Simulation summary

PET-OMat-S (machine-learned potential) gives intermetallic VPd3 (space group Pm-3m) ([111] axis strained uniaxially by +2.25%) (remark: not the ground state) a lowest zone-center optical phonon frequency (negative if imaginary) of 119.1 1/cm. r2SCAN gives Fr2CdH4 (space group I4/mmm) (+1.8% shear strain between [001] and [110]) a lowest zone-center optical phonon frequency (negative if imaginary) of -139.2 1/cm. r2SCAN predicts that layered hexagonal MgMoN2 (+4.5% [0001]/[11-20] shear strain) has a lowest zone-center optical phonon frequency (negative if imaginary) of 119.9 1/cm, a mean electronic dielectric constant ε∞ of 11.20 and a static refractive index n(0) averaged over directions of 3.346. MACE-MPA-0 (machine-learned potential) gives Zn3Ru (space group P63/mmc) a lowest zone-center optical phonon frequency (negative if imaginary) of 90.87 1/cm. HSE06 gives YScO3 (space group Imma) a lowest zone-center optical phonon frequency (negative if imaginary) of -101.4 1/cm. PBEsol gives nickel copper arsenide (NiCuAs2) (space group P-3m1) a lowest zone-center optical phonon frequency (negative if imaginary) of 105.3 1/cm. MACE-MPA-0 (machine-learned potential) predicts that intermetallic CoCuGa2 (space group I-4m2) has a lowest zone-center optical phonon frequency (negative if imaginary) of 107.2 1/cm. PBEsol predicts that TiMoSi3C5 (space group P3m1) (+2% biaxial (0001) strain at constant perpendicular cell length) has a lowest zone-center optical phonon frequency (negative if imaginary) of 76.29 1/cm. PBEsol gives zirconium tungsten cobalt silicide (ZrWCoSi2) (space group I-4m2) (biaxial ε∥ = +3%, (110) plane) a lowest zone-center optical phonon frequency (negative if imaginary) of 96.68 1/cm. LDA predicts that titanium manganese telluride (TiMnTe4) (space group P-3m1) has a lowest zone-center optical phonon frequency (negative if imaginary) of 29.23 1/cm. r2SCAN predicts that WSi3C4 (space group Amm2) has a lowest zone-center optical phonon frequency (negative if imaginary) of 144.0 1/cm. HSE12 gives intermetallic WPt2 (space group Immm) (biaxial ε∥ = +1%, (001) plane) a lowest zone-center optical phonon frequency (negative if imaginary) of 110.4 1/cm.